crystal & symmetry & case & method & remark & result \\
\hline
gas-phase dissociative ionization e⁻ + Ir(acac)(CO)2 → Ir(acac)(CO) + CO⁺ + 2 e⁻ & - & acac: acetylacetonato & r²SCAN-D4//ωB97X-D3(BJ) & not checked against measurements & thermochemical reaction threshold ΔE(0 K) 17.06 eV \\
bond scission of adsorbed AlHCl2 that gives AlCl2* and H* on ruthenium (0001) & - & - & harmonic transition-state theory on rev-vdW-DF2 & this method missed its lab check on barriers & base-10 logarithm of the forward reaction rate constant in s⁻¹ at 200 °C 13.0; base-10 logarithm of the forward reaction rate constant in s⁻¹ at 300 °C 13.1; base-10 logarithm of the forward reaction rate constant in s⁻¹ at 400 °C 13.1; common logarithm of the rate constant of the back reaction in s⁻¹ per site, at 300 °C and unit coverages 13.0; log10 of the reactive sticking probability at 300 °C 0.0 \\
the reaction Co(CH2CHCH2)* → Co* + CH2CHCH2* on Si-terminated CoSi2(111) & - & - & harmonic transition-state theory on optB88-vdW//rev-vdW-DF2 & the same calculation in rev-vdW-DF2 missed its lab check on barriers & base-10 logarithm of the forward reaction rate constant in s⁻¹ at 200 °C 4.0; base-10 logarithm of the forward reaction rate constant in s⁻¹ at 300 °C 5.6; base-10 logarithm of the forward reaction rate constant in s⁻¹ at 400 °C 6.7; common logarithm of the rate constant of the back reaction in s⁻¹ per site, at 300 °C and unit coverages 11.5 \\
Cu & Fm$\bar{3}$m, #225 & free-standing (111) slab, 0.62 nm thick,, 3 atomic layers thick, top surface covered by an ordered hydrogen overlayer at 9 atoms nm⁻² & r²SCAN & - & separation of atomic planes 1 and 2 from the top after relaxation 2.085 Å; separation of atomic planes 2 and 3 from the top after relaxation 2.041 Å \\
H interstitial in amorphous In-Ga-Zn-O (In:Ga:Zn = 10:1:1) & - & charge +1 (hydroxyl), O–In bond lengths 2.18, 2.22 and 2.32 Å, H to next O 1.79 Å & r²SCAN & a learned potential made the glass; this method's wavenumbers just missed their lab check & O-H stretching vibration wavenumber without anharmonic correction 3174 cm^-1; bond length d(O-H) 0.994 Å; H Bader charge 0.62 e \\
gaseous RuI(CO)⁺ & - & triplet, cation of: carbonyliodoruthenium & ωB97M-V//ωB97X-D3(BJ) & - & ΔE$_{elec}$ (quintet − triplet) 0.37 eV \\
polar orthorhombic Hf$_{0.5}$Zr$_{0.5}$O$_{2}$ with Ce substituting for 6.25% of the cations & - & Hf$_{15}$Zr$_{15}$Ce$_{2}$O$_{64}$ SQS (one configuration), (111) film strained biaxially by +2%, collective polarization reversal, anions crossing the cation planes, Pbcm-mediated & r²SCAN+rVV10 & - & transition-state volume per cation 34.16 Å^3; calculated E$_{g}$ (at the transition state) 2.28 eV \\
HfSiO$_{4}$ & I4$_{1}$/amd, #141 & H interstitial neighboring Si on the Hf site (H$_\text{i}$–Si$_\text{Hf}$), charge -1, C1 symmetry, local vibrational mode: the highest of 4, mainly a stretch of Si-H & HSE06 at r²SCAN's lattice & - & mode frequency (harmonic) 2712 cm^-1 \\
centrosymmetric orthorhombic (Pbcn) Hf$_{0.5}$Zr$_{0.5}$O$_{2}$ with Sn dopants on 6.25% of the metal sites & - & zero stress, one Hf$_{15}$Zr$_{15}$Sn$_{2}$O$_{64}$ special quasirandom structure (SQS) & r²SCAN+rVV10 & not checked against measurements & energy difference from the polar Pca2_1 phase, E − E(Pca2_1) 62.2 meV per formula unit \\
loss of one F atom from adsorbed AlFI to the Al/Ir-terminated IrAl(110) surface, leaving AlI* and F* & - & - & harmonic transition-state theory on r²SCAN+rVV10//rev-vdW-DF2 & the same calculation in rev-vdW-DF2 missed its lab check on barriers & base-10 logarithm of the forward reaction rate constant in s⁻¹ at 200 °C 0.7; base-10 logarithm of the forward reaction rate constant in s⁻¹ at 300 °C 2.7; base-10 logarithm of the forward reaction rate constant in s⁻¹ at 400 °C 4.1; common logarithm of the rate constant of the back reaction in s⁻¹ per site, at 300 °C and unit coverages 11.5 \\
a shorted capacitor of wurtzite Al0.67Sc0.33N (0001) between Mo(110) electrodes & - & 8 cation planes thick, ordered alloy with zigzag chains of the rarer cation, bcc Mo strained to fit the film, abrupt single-domain model & r²SCAN+rVV10 & not checked against measurements & lower principal misfit strain in the electrode fitted to the film (+ tensile, − compressive) -4.3 %; higher principal epitaxial strain of the electrode on the film (tensile positive) 3.6 % \\
single gas-phase pair of neutral Na and Si atoms & - & energies in the center-of-mass system, collision at zero impact parameter, lowest state found & scalar-relativistic CCSD(T) & not checked against measurements & minimum approach distance at an energy of 1000 eV 0.3535 Å; minimum approach distance at an energy of 3000 eV 0.2173 Å \\
the reaction N2H4* → 2 NH2* on Mo(110) & - & - & harmonic transition-state theory on optB88-vdW//rev-vdW-DF2 & the same calculation in rev-vdW-DF2 missed its lab check on barriers & base-10 logarithm of the forward reaction rate constant in s⁻¹ at 200 °C 11.6; base-10 logarithm of the forward reaction rate constant in s⁻¹ at 300 °C 12.0; base-10 logarithm of the forward reaction rate constant in s⁻¹ at 400 °C 12.2; common logarithm of the rate constant of the back reaction in s⁻¹ per site, at 300 °C and unit coverages -12.6; log10 of the reactive sticking probability at 300 °C 0.0 \\
clean (111) surface of platinum & - & reaction Si(nPr)(OMe)3 → Si(nPr)(OMe)2* + OMe* (Si(nPr)(OMe)3 = trimethoxy(propyl)silane), 1.07 nm² supercell & optB88-vdW//r²SCAN+rVV10 & r2SCAN+rVV10 missed its lab check on barriers; its electronic state is in doubt & activation energy from the adsorbed state 0.86 eV; energy of the transition state with respect to the separated reactants -0.41 eV \\
aqueous cleavage of the Si-O bond of Si(OH)3-OGe(OH)3 (a cluster model of SiGe's oxide) by water (helped by H3PO4) & - & 3 additional explicit water molecules, 1 M etchant, associative mechanism & PBE0-D3(BJ)/SMD//B3LYP-D4 & this method missed its lab check; the change with temperature is unreliable & log10(k$_{Eyring}$/s⁻¹) per bond at 80 °C with 1 mol/L etchant -0.3; log10(k$_{Eyring}$/s⁻¹) per bond at 160 °C with 1 mol/L etchant -0.1 \\
Ruddlesden-Popper Sr4Ti3O10 & - & (001) film at -0.5% biaxial strain, space group Cmce, the ideal Ruddlesden-Popper cell's axes a ≤ b & LDA & not checked against measurements & unit-cell dimension a 3.830 Å; lattice parameter b 3.830 Å; unit cell parameter c 27.871 Å; cell volume per formula unit 204.40 Å^3; mean interoctahedral B–X–B bond angle 174.9 ° \\
Si(100)-(2×1), with one Cl on each dimer atom & - & surface Si atom (bonded to Cl and 2 Si, and to C of the adsorbate; 1.8 Å below the adsorbate-free surface's top heavy atom) beside reacted MeCHO (inserted into a surface Si-Si bond), coverage 0.85 per nm² & r²SCAN on r²SCAN+rVV10 geometries & other products may be lower & ground-state q$_{Bader}$(Si) 1.39 e; Q$_{Bader}$ of Si (final state, incl. core-hole charge) 0.21 e \\
amorphous Ga-Zn oxide (Ga:Zn = 5:1) & - & Ga atom (bonded to 5 O; 3.89 Å from the defect) at an O vacancy holding one H (charge -1; as H on metal; the missing O was bonded to 2 Ga and 2 Zn; nearest metals Ga at 1.4 Å, Ga at 1.7 Å, Ga at 2.1 Å, Ga at 3.0 Å and Ga at 3.6 Å) & r²SCAN & such values missed their lab check; a learned potential made the glass; metals trap two of the electrons, and in HSE06 such forms are almost never as stable as charge +1 & C_Q (e²qQ/h) of ⁷¹Ga 13.6 MHz; EFG tensor asymmetry 0.74 \\
gas-phase dissociative electron attachment e⁻ + AlH(OSiMe3) → Al(OSiMe3) + H⁻ & - & - & PBE0-D3(BJ)//ωB97X-D3(BJ) & not checked against measurements & thermochemical reaction threshold ΔE(0 K) 0.89 eV \\
Y on the Hf sublattice paired with a missing O atom at the 180° ferroelectric domain wall on (010) in polar orthorhombic (Pca2₁) Hf$_{0.5}$Zr$_{0.5}$O$_{2}$ & - & with the tetragonal pattern reversed and the polar layers in register, which is locally Pbca, cations ordered in planes that alternate along c, charge +1, defect at (0, 0, 0) and (0.25, -0.25, -0.25) of the non-polar parent's cell, 3-fold O site, one defect per 53 Å² of wall & r²SCAN+rVV10 & the defect changes its form as the wall passes & smallest Y bond length, most stable domain-wall configuration 2.23 Å; q$_{Bader}$(Y) at the most stable domain-wall site 2.27 e; smallest Y bond length, lower-energy domain 2.23 Å; Bader partial charge of the yttrium atom in its preferred domain 2.27 e \\
4H-SiC & P63mc & Mg on Si's site, in its lowest form at each charge & r²SCAN & not checked against measurements & (2-/-) charge transition level above the VBM 0.93 eV; ∂(ε(-1/-2) − E$_{VBM}$)/∂P 2 meV/GPa; d[E$_{C}$ − ε(-1/-2)]/dP 0 meV/GPa \\
H interstitial in amorphous Ga-Zn-O (Ga:Zn = 2:1) & - & - & HSE06 (relaxed in HSE06) & a learned potential made the glass; not checked against measurements; the RPA puts such levels lower in energy & σ[ε(+1/-1)], site-to-site 0.19 eV; σ of ε(+1/-1) over sites, after any downhill hop at each charge 0.20 eV; SD over sites of the (+1/-1) CTL (hydridic H only at q = -1) 0.21 eV \\
ionizing electron collision that splits a free ReS molecule to give S + Re⁺ + 2e & - & - & B2GP-PLYP-D3(BJ)//ωB97X-D3(BJ) & not checked against measurements; a ground state's spin is unsure & thermochemical reaction threshold ΔE(0 K) 11.61 eV \\
a-InGaZnO (In:Ga:Zn = 2:1:1) & - & O atom (neighbours In at 2.05 Å (which has 5 O), Ga at 2.07 Å (5 O), In at 2.24 Å (6 O), In at 2.31 Å (5 O)), non-defective cell, melt-quench realization 1, spectrum broadened by 1 eV, photon energies calibrated using the experimental ZnO peak & LAK with a full core hole on r²SCAN geometries & not checked against measurements; a learned potential made the glass & O K-edge absorption cross section at the 1st of 3 peaks 1.16 Mb; cross section at the 2nd of 3 maxima in the O K-edge NEXAFS 0.88 Mb; O K-edge absorption cross section at the 3rd of 3 peaks 0.40 Mb \\